gas-phase ligand-exchange reaction TiF$_{4}$ + AlH(CH$_{3}$)$_{2}$ → TiHF$_{3}$ + Al(CH$_{3}$)$_{2}$F; CCSD(T)//ωB97X-D3(BJ) (remark: not checked against measurements); reaction enthalpy at 298 K: -4.2 kJ/mol
protolytic elimination of HCl from WOCl$_{4}$ + HCOOH to form WO(HCOO)Cl$_{3}$ in the gas phase; CCSD(T)//ωB97X-D3(BJ) (remark: the same calculation in ωB97M-V missed its lab check on transition metals' reaction enthalpies); reaction enthalpy at 298 K: -14.1 kJ/mol
the gas-phase reaction Cd(NMe2)2 → CdH(NMe2) + MeN=CH2; r²SCAN-D4//PBE0-D3(BJ) (remark: not checked against measurements); reaction enthalpy at 298 K: 63.6 kJ/mol
gas-phase reaction TaF5 → TaF4 + F; rev-vdW-DF2//PBE0-D3(BJ); reaction enthalpy at 298 K: 603.1 kJ/mol
gas-phase reaction Sn(dmamp)2 + NH3 → Sn(NH2)(dmamp) + Hdmamp, dmamp: 1-dimethylamino-2-methyl-2-propoxo; PBE0-D3(BJ) (remark: not checked against measurements); reaction enthalpy at 298 K: 75.7 kJ/mol; reaction entropy at 298 K and 1 bar: 60 J/(mol K)
WOCl$_{4}$ + CH$_{3}$ → WOCl$_{3}$ + CH$_{3}$Cl (abstraction, gas phase); ωB97M-V//ωB97X-D3(BJ) (remark: this method missed its lab check on transition metals' reaction enthalpies; strong spin-orbit coupling is left out); reaction enthalpy at 298 K: -84.8 kJ/mol; Gibbs energy of reaction at 100 °C and 1 bar: -97.7 kJ/mol; Gibbs energy of reaction at 200 °C and 1 bar: -100.3 kJ/mol; Gibbs energy of reaction at 300 °C and 1 bar: -102.6 kJ/mol; Gibbs energy of reaction at 400 °C and 1 bar: -104.6 kJ/mol
the gas-phase reaction SiCl(CH3)3 → SiCl(CH2)(CH3)2 + H; ωB97M-V//PBE0-D3(BJ) (remark: not checked against measurements); reaction enthalpy at 298 K: 426.4 kJ/mol
gas-phase reaction ZnHPh → Zn + C6H6; PBE0-D3(BJ) (remark: not checked against measurements); reaction enthalpy at 298 K: -33.6 kJ/mol; reaction entropy at 298 K and 1 bar: 92 J/(mol K)